First-principles data

breaking of the In–O bond in the In$_2$O$_3$ model compound In(OH)$_2$(H$_2$O)-OIn(OH)$_2$(H$_2$O) by ethanoic acid under aqueous conditions, 3 further explicit waters, etchant at 1 mol/L, an alternative to the lowest path found, a path on which the metal first binds the new group by ωB97M-V/SMD//B3LYP-D4 (remark: this method missed its lab check; the metal has fewer neighbors than in many solids, so may react far more easily than its film; the metal may hold too few waters; ωB97M-V's barriers on metals are below measured ones; forms with a further bridge, which can be much lower, were left out) -> effective activation Gibbs energy at 25 °C (maximum rise above the lowest preceding minimum, reactants included) 43.6 kJ mol⁻¹
the aqueous cleavage of the Si-O bond of Si(OH)-O at a bridgehead of the cage Si(OSiH2O)3SiH (a cluster model of SiO2) by acid hydrolysis with H3O⁺, 3 further explicit waters, etchant at 1 mol/L, an alternative to the lowest path found, associative path by r²SCAN-D4/SMD//B3LYP-D4 (remark: this method missed its lab check; probably too high, as the hydronium must stay beside the bond) -> effective activation Gibbs energy at 25 °C (maximum rise above the lowest preceding minimum, reactants included) 93.0 kJ mol⁻¹
aqueous-phase silicon–oxygen bond cleavage by H$_3$PO$_4$ in hydrogen silsesquioxane modeled as the SiH(OH)$_2$–OSiH$_3$ cluster, 3 further explicit waters, etchant at 1 mol/L, associative path by PBE0-D3(BJ)/SMD//B3LYP-D4 (remark: this method missed its lab check) -> effective activation Gibbs energy at 25 °C (maximum rise above the lowest preceding minimum, reactants included) 67.2 kJ mol⁻¹, log10 of the reaction rate per bond in 1/s from the Eyring equation at 25 °C with 1 M etchant 1.0
the aqueous cleavage of the Si-N bond of Si(OH)2F-NHSiH3 (a cluster model of silicon nitride) by HF, 3 further explicit waters, etchant at 1 mol/L, associative path by LC-ωPBE-D3(BJ)/SMD//B3LYP-D4 (remark: this method missed its lab check; ωB97M-V's Si-N barriers are far below those from measured etch rates) -> effective activation Gibbs energy at 25 °C (maximum rise above the lowest preceding minimum, reactants included) 41.7 kJ mol⁻¹, log10 of the reaction rate per bond in 1/s from the Eyring equation at 25 °C with 1 M etchant 5.5
oxidation of the germanium model compound Ge(GeH$_3$)$_2$(OH)–GeH$_3$ at its Ge–Ge bond by the HO$_2$⁻ anion in water, 3 further explicit waters, etchant at 1 mol/L, one-step oxidation by ωB97M-V/C-PCM//B3LYP-D4 (remark: this method missed its lab check; ωB97M-V's barriers for Ge and SiGe are far above those from measured etch rates) -> effective activation Gibbs energy at 25 °C (maximum rise above the lowest preceding minimum, reactants included) 66.0 kJ mol⁻¹, log10 of the reaction rate per bond in 1/s from the Eyring equation at 25 °C with 1 M etchant 1.2
Zr–O bond cleavage in Zr(OH)$_2$F-OZr(OH)$_3$ (a cluster model of ZrO$_2$) by OH⁻ in aqueous solution, 3 further explicit waters, etchant at 1 mol/L, hydrolysis by ωB97M-V/SMD//B3LYP-D4 (remark: this method missed its lab check; the metal has fewer neighbors than in many solids, so may react far more easily than its film; the metal may hold too few waters; ωB97M-V's barriers on metals are below measured ones; forms with a further bridge, which can be much lower, were left out) -> effective activation Gibbs energy at 25 °C (maximum rise above the lowest preceding minimum, reactants included) 55.5 kJ mol⁻¹, log10 of the reaction rate per bond in 1/s from the Eyring equation at 25 °C with 1 M etchant 3.1
Ge-H bond oxidation by H$_2$O$_2$ in water (SiGe cluster model GeH(SiH$_3$)F-H), 3 further explicit waters, etchant at 1 mol/L, multistep oxidation by r²SCAN-D4/SMD//B3LYP-D4 (remark: this method missed its lab check; ωB97M-V's barriers for Ge and SiGe are far above those from measured etch rates) -> effective activation Gibbs energy at 25 °C (maximum rise above the lowest preceding minimum, reactants included) 96.8 kJ mol⁻¹, log10 of the reaction rate per bond in 1/s from the Eyring equation at 25 °C with 1 M etchant -4.2
aqueous-phase reaction of H2O with Si(OH)$_3$-SiH$_3$ (Si cluster model) that breaks the Si-Si bond, no further explicit waters, etchant at 1 mol/L, direct path with no adduct by ωB97M-V/C-PCM//B3LYP-D4 (remark: this method missed its lab check) -> effective activation Gibbs energy at 25 °C (maximum rise above the lowest preceding minimum, reactants included) 150.4 kJ mol⁻¹, log10 k (Eyring, per bond, k in s⁻¹, 25 °C, pure water) -13.6
acid hydrolysis of the Si–N bond in the silicon nitride cluster model Si(NH$_2$)$_3$-NHSiH$_3$ by H$_3$O⁺ in aqueous solution, 3 further explicit waters, etchant at 1 mol/L, a second alternative to the lowest path found, associative path by ωB97M-V/SMD//B3LYP-D4 (remark: this method missed its lab check; ωB97M-V's Si-N barriers are far below those from measured etch rates) -> effective activation Gibbs energy at 25 °C (maximum rise above the lowest preceding minimum, reactants included) 76.1 kJ mol⁻¹
water-induced Ge–Ge bond scission in the GeH$_2$(GeH$_3$)-GeH$_3$ cluster model of germanium in aqueous solution, 3 further explicit waters, in pure water, an alternative to the lowest path found, direct path with no adduct by LC-ωPBE-D3(BJ)/SMD//B3LYP-D4 (remark: this method missed its lab check; the vibrations don't confirm a saddle; ωB97M-V's barriers for Ge and SiGe are far above those from measured etch rates) -> effective activation Gibbs energy at 25 °C (maximum rise above the lowest preceding minimum, reactants included) 185.1 kJ mol⁻¹
the aqueous cleavage of the Si-O bond of Si(CH3)2(OH)-OSi(OH)3 (a cluster model of a low-k organosilicate) by HF, 3 further explicit waters, etchant at 1 mol/L, associative path by ωB97M-V/SMD//B3LYP-D4 (remark: this method missed its lab check) -> effective activation Gibbs energy at 25 °C (maximum rise above the lowest preceding minimum, reactants included) 84.6 kJ mol⁻¹, log10 of the reaction rate per bond in 1/s from the Eyring equation at 25 °C with 1 M etchant -2.0, common logarithm of the per-bond second-order rate constant k$_2$ in L mol⁻¹ s⁻¹ (Eyring theory, 25 °C, infinite dilution) -2.0
aqueous cleavage of the Si-O bond of Si(OH)-O at a corner of the cage Si4O6, whose other corners bear H (a cluster model of SiO2) by OH⁻, 3 further explicit waters, etchant at 1 mol/L, an alternative to the lowest path found, associative path by LC-ωPBE-D3(BJ)/SMD//B3LYP-D4 (remark: this method missed its lab check) -> effective activation Gibbs energy at 25 °C (maximum rise above the lowest preceding minimum, reactants included) 67.1 kJ mol⁻¹
Si-O bond breaking by H2O, with assistance from H$_2$SO$_4$, in the water-solvated Si(OH)$_2$F-OSiH$_3$ cluster model of SiO$_2$, 3 further explicit waters, etchant at 1 mol/L, its parts already together, associative path by r²SCAN-D4/SMD//B3LYP-D4 (remark: this method missed its lab check) -> effective activation Gibbs energy at 25 °C (maximum rise above the lowest preceding minimum, reactants included) 62.1 kJ mol⁻¹, log₁₀(k$_{TST}$/s⁻¹) per bond (25 °C, [preassociated etchant] = 1 M) 1.9
Si-C bond breaking by aqueous F⁻/NH$_4$⁺ etchant in the Si(OSiH$_3$)$_3$-CH$_3$ cluster model of low-k carbon-doped oxide, 3 further explicit waters, etchant at 1 mol/L, its parts already together, an alternative to the lowest path found, associative path by PBE0-D3(BJ)/SMD//B3LYP-D4 (remark: this method missed its lab check) -> effective activation Gibbs energy at 25 °C (maximum rise above the lowest preceding minimum, reactants included) 186.3 kJ mol⁻¹
Si(OH)$_3$–CH$_3$ + HF$_2$⁻(aq) (Si–C cleavage, low-k SiCOH cluster model), 3 further explicit waters, etchant at 1 mol/L, associative path by r²SCAN-D4/SMD//B3LYP-D4 (remark: this method missed its lab check; B3LYP-D4 and ωB97M-V disagree, so the saddle may be misplaced) -> effective activation Gibbs energy at 25 °C (maximum rise above the lowest preceding minimum, reactants included) 139.2 kJ mol⁻¹, log10 of the reaction rate per bond in 1/s from the Eyring equation at 25 °C with 1 M etchant -11.6
the aqueous cleavage of the B-O bond of BF2-OSi(OH)3 (a cluster model of borosilicate glass) by acid hydrolysis with H3O⁺, 3 further explicit waters, etchant at 1 mol/L, associative path by ωB97M-V/SMD//B3LYP-D4 (remark: this method missed its lab check; rough, as its top isn't a saddle; a lower path may exist; probably too high, as the hydronium must stay beside the bond) -> effective activation Gibbs energy at 25 °C (maximum rise above the lowest preceding minimum, reactants included) 45.6 kJ mol⁻¹, log10 of the reaction rate per bond in 1/s from the Eyring equation at 25 °C with 1 M etchant 4.8, common logarithm of the per-bond second-order rate constant k$_2$ in L mol⁻¹ s⁻¹ (Eyring theory, 25 °C, infinite dilution) 4.8